| crystal | symmetry | method | enthalpy of formation [eV atom⁻¹] |
|---|---|---|---|
| Li3PuS3 | R-3 | r2SCAN | -1.7 |